Simulation summary

the reaction MoCp(CO)(NO)* → MoCp(CO)* + NO* on Mo(111) was studied in harmonic transition-state theory on optB88-vdW//rev-vdW-DF2 (remark: the same calculation in rev-vdW-DF2 missed its lab check on barriers; the saddle has no imaginary mode on a rigid slab), where its log10 of the forward rate constant in s⁻¹ at 200 °C equals 9.4, its log10 of the forward rate constant in s⁻¹ at 300 °C equals 9.9, its log10 of the forward rate constant in s⁻¹ at 400 °C equals 10.2 and its common logarithm of the rate constant of the back reaction in s⁻¹ per site, at 300 °C and unit coverages equals 9.5. Within harmonic transition-state theory on r²SCAN+rVV10//rev-vdW-DF2, the loss of one H atom from adsorbed CH2 to the Al/Rh-terminated RhAl(110) surface, leaving CH* and H* (remark: the same calculation in rev-vdW-DF2 missed its lab check on barriers) is found to have a log10 of the forward rate constant in s⁻¹ at 200 °C of 6.7, a log10 of the forward rate constant in s⁻¹ at 300 °C of 7.8, a log10 of the forward rate constant in s⁻¹ at 400 °C of 8.6 and a common logarithm of the rate constant of the back reaction in s⁻¹ per site, at 300 °C and unit coverages of 6.0. the formation of Ru(Me-amd)* and O* from RuO(Me-amd)* on the (10-15) surface of ruthenium (Me-amd: N,N'-dimethylacetamidinate) was studied in harmonic transition-state theory on r²SCAN+rVV10//rev-vdW-DF2 (remark: the same calculation in rev-vdW-DF2 missed its lab check on barriers), where its log10 of the forward rate constant in s⁻¹ at 200 °C equals 7.1, its log10 of the forward rate constant in s⁻¹ at 300 °C equals 8.1, its log10 of the forward rate constant in s⁻¹ at 400 °C equals 8.8 and its common logarithm of the rate constant of the back reaction in s⁻¹ per site, at 300 °C and unit coverages equals 4.5. the reaction Rh(CH2CHCH2)(CO)2* → Rh(CO)2* + CH2CHCH2* on Rh(211) was studied in harmonic transition-state theory on RPBE//rev-vdW-DF2 (remark: an earlier saddle may be higher), where its log10 of the forward rate constant in s⁻¹ at 200 °C equals 13.0, its log10 of the forward rate constant in s⁻¹ at 300 °C equals 13.1, its log10 of the forward rate constant in s⁻¹ at 400 °C equals 13.1, its common logarithm of the rate constant of the back reaction in s⁻¹ per site, at 300 °C and unit coverages equals 7.7 and its log₁₀ of the surface reaction probability per collision from the gas phase at 300 °C equals 0.0. the reaction CH2CCH* → CH2CC* + H* on Ir(211) was studied in harmonic transition-state theory on optB88-vdW//rev-vdW-DF2 (remark: the same calculation in rev-vdW-DF2 missed its lab check on barriers), where its log10 of the forward rate constant in s⁻¹ at 200 °C equals 8.9, its log10 of the forward rate constant in s⁻¹ at 300 °C equals 9.7, its log10 of the forward rate constant in s⁻¹ at 400 °C equals 10.3 and its common logarithm of the rate constant of the back reaction in s⁻¹ per site, at 300 °C and unit coverages equals 5.4. Within harmonic transition-state theory on RPBE//rev-vdW-DF2, the loss of one H atom from adsorbed CH3NHCH2CH to the Ni/Si-terminated NiSi(111) surface, leaving CH3NCH2CH* and H* (remark: the surface itself rearranges; the barrier may be far too high, as the path may not begin at the reactant's lowest pose) is found to have a log10 of the forward rate constant in s⁻¹ at 200 °C of 4.2, a log10 of the forward rate constant in s⁻¹ at 300 °C of 5.7, a log10 of the forward rate constant in s⁻¹ at 400 °C of 6.9 and a common logarithm of the rate constant of the back reaction in s⁻¹ per site, at 300 °C and unit coverages of -0.4. Within harmonic transition-state theory on optB88-vdW//rev-vdW-DF2, the reaction CH3NH2* → CH2NH2* + H* on Si-terminated TaSi2(10-12) (remark: the same calculation in rev-vdW-DF2 missed its lab check on barriers) is found to have a log10 of the forward rate constant in s⁻¹ at 200 °C of -1.6, a log10 of the forward rate constant in s⁻¹ at 300 °C of 0.8, a log10 of the forward rate constant in s⁻¹ at 400 °C of 2.5, a common logarithm of the rate constant of the back reaction in s⁻¹ per site, at 300 °C and unit coverages of -1.6 and a log₁₀ of the surface reaction probability per collision from the gas phase at 300 °C of -7.7. IrF6* -> IrF5* + F* on IrSi(011) with Si termination, in the b < a < c setting was studied in harmonic transition-state theory on RPBE//rev-vdW-DF2 (remark: it probably has a faster way to split; the saddle is mainly another motion than the bond's breaking), where its log10 of the forward rate constant in s⁻¹ at 200 °C equals 9.3, its log10 of the forward rate constant in s⁻¹ at 300 °C equals 9.8, its log10 of the forward rate constant in s⁻¹ at 400 °C equals 10.2, its common logarithm of the rate constant of the back reaction in s⁻¹ per site, at 300 °C and unit coverages equals -9.9 and its log₁₀ of the surface reaction probability per collision from the gas phase at 300 °C equals 0.0. Within harmonic transition-state theory on RPBE//rev-vdW-DF2, CHNH* → CNH* + H* on the Al-terminated Al3Ta(110) surface is found to have a log10 of the forward rate constant in s⁻¹ at 200 °C of -3.7, a log10 of the forward rate constant in s⁻¹ at 300 °C of -0.8, a log10 of the forward rate constant in s⁻¹ at 400 °C of 1.3 and a common logarithm of the rate constant of the back reaction in s⁻¹ per site, at 300 °C and unit coverages of 8.2. cyclo[C(CHC)CHCHCHCH]* → CHCHCHCHCCHC* on Ni(111) was studied in harmonic transition-state theory on r²SCAN+rVV10//rev-vdW-DF2 (remark: the same calculation in rev-vdW-DF2 missed its lab check on barriers), where its log10 of the forward rate constant in s⁻¹ at 200 °C equals 3.5, its log10 of the forward rate constant in s⁻¹ at 300 °C equals 5.2, its log10 of the forward rate constant in s⁻¹ at 400 °C equals 6.4 and its log10 of the reverse rate constant in s⁻¹ at 300 °C equals 9.6. the reaction Mo(NH)Cl* → MoNCl* + H* on Mo/N-terminated β-Mo2N(001) was studied in harmonic transition-state theory on rev-vdW-DF2 (remark: this method missed its lab check on barriers), where its log10 of the forward rate constant in s⁻¹ at 200 °C equals 2.9, its log10 of the forward rate constant in s⁻¹ at 300 °C equals 4.7, its log10 of the forward rate constant in s⁻¹ at 400 °C equals 5.9 and its common logarithm of the rate constant of the back reaction in s⁻¹ per site, at 300 °C and unit coverages equals 3.8. Within harmonic transition-state theory on rev-vdW-DF2, the loss of one Br atom from adsorbed HfBr3 to the Hf/N-terminated HfN(100) surface, leaving HfBr2* and Br* (remark: this method missed its lab check on barriers; the program warned about an electronic state) is found to have a log10 of the forward rate constant in s⁻¹ at 200 °C of 9.5, a log10 of the forward rate constant in s⁻¹ at 300 °C of 10.0, a log10 of the forward rate constant in s⁻¹ at 400 °C of 10.4 and a common logarithm of the rate constant of the back reaction in s⁻¹ per site, at 300 °C and unit coverages of 8.5. Within harmonic transition-state theory on optB88-vdW//rev-vdW-DF2, the splitting of adsorbed CH3NH2 into adsorbed CH3NH and one hydrogen adatom on the silicon-terminated (10-11) plane of hexagonal MoSi2 (remark: the same calculation in rev-vdW-DF2 missed its lab check on barriers) is found to have a log10 of the forward rate constant in s⁻¹ at 200 °C of 5.3, a log10 of the forward rate constant in s⁻¹ at 300 °C of 6.6, a log10 of the forward rate constant in s⁻¹ at 400 °C of 7.6, a common logarithm of the rate constant of the back reaction in s⁻¹ per site, at 300 °C and unit coverages of 0.8 and a log₁₀ of the surface reaction probability per collision from the gas phase at 300 °C of -0.3. Within harmonic transition-state theory on optB88-vdW//rev-vdW-DF2, AlH(CH3)F* → AlH(CH3)* + F* on the Al-terminated RuAl(100) surface (remark: the same calculation in rev-vdW-DF2 missed its lab check on barriers) is found to have a log10 of the forward rate constant in s⁻¹ at 200 °C of 2.5, a log10 of the forward rate constant in s⁻¹ at 300 °C of 4.4, a log10 of the forward rate constant in s⁻¹ at 400 °C of 5.8, a common logarithm of the rate constant of the back reaction in s⁻¹ per site, at 300 °C and unit coverages of 10.1 and a log₁₀ of the surface reaction probability per collision from the gas phase at 300 °C of 0.0. the reaction of adsorbed Al(CH3)2 with adsorbed WOF4 to form adsorbed Al(CH3)2F and WOF3 on W(110) was studied in harmonic transition-state theory on r²SCAN+rVV10//rev-vdW-DF2 (remark: the same calculation in rev-vdW-DF2 missed its lab check on barriers; only an estimate, as no saddle converged), where its common logarithm of the rate constant of the forward reaction in s⁻¹ per site, at 200 °C and unit coverages equals 12.3, its common logarithm of the rate constant of the forward reaction in s⁻¹ per site, at 300 °C and unit coverages equals 12.4 and its common logarithm of the rate constant of the forward reaction in s⁻¹ per site, at 400 °C and unit coverages equals 12.4.